Calculated properties

We ran PBEsol+D3 on aluminum germanide (Al₂Ge) (space group P6₃/mmc, #194) and found that its E_f is 0.24 eV/atom.

We ran r2SCAN+SOC on ZnPd2Al4 (space group Cmmm) and found that its E_f is -0.50 eV/atom.

We ran DFT (PBEsol) on Li₂SiTe₃ (space group Cc, #9) and found that its E_f is -0.50 eV/atom.

When In₃GaP₃Bi (space group Pmm2, #25) is calculated with vdW-DF-C09 (remark: doubtful: it includes the strain energy of another functional's geometry), the E_f is -0.08 eV/atom.

We ran BEEF-vdW on NbNi4Al5 (space group P4/mmm) and found that its E_f is -0.61 eV/atom.

We ran SevenNet-0 (machine-learned potential) on intermetallic Nb₂Cu₃ (space group Immm, #71) and found that its E_f is 0.12 eV/atom.

We ran DFT (PBEsol) on RbLiMgO2 (space group C2/m) and found that its E_f is -1.95 eV/atom.

When ordered Ta₀.₂₅Nb₀.₇₅C (space group Pm3̄m, #221) is calculated with SCAN+rVV10, the E_f is -0.64 eV/atom.

When titanium vanadium phosphide (TiVP) (space group Pmmn, #59) is calculated with rVV10 (remark: doubtful: it includes the strain energy of another functional's geometry), the E_f is -0.93 eV/atom.

We ran DFT (r2SCAN) on IrSiS (space group P2₁/c, #14) and found that its E_f is -0.73 eV/atom.

When LaAg2Zn (space group R-3m) is calculated with N12, the E_f is -0.20 eV/atom.

We ran DFT (r2SCAN) on intermetallic MgHfCu₂ (space group P4/mmm, #123) and found that its E_f is -0.09 eV/atom.

When zinc iridium fluoride (ZnIrF₆) (space group R3̄, #148) is calculated with DFT (PBEsol), the E_f is -1.75 eV/atom.

When ZrTe₂S₆ (space group C2/m, #12) is calculated with DFT-LDA (remark: doubtful: it includes the strain energy of another functional's geometry), the E_f is -0.59 eV/atom.

When Ge₂PtS₆ (space group C2/m, #12) is calculated with r2SCAN+rVV10, the E_f is -0.47 eV/atom.

When ordered Hg₀.₅Zn₀.₅Te (space group Pmc2₁, #26) is calculated with DFT-LDA, the E_f is -0.25 eV/atom.